Simulation summary

Hg2ZnTe3 (space group P3m1) was studied in DFT-PBEsol, where its unit-cell parameter a equals 4.502 Å, its unit-cell edge length c equals 11.05 Å, its ρ<sub>calc</sub> equals 7.269 g cm⁻³ and its mean nearest-neighbor separation equals 2.726 Å.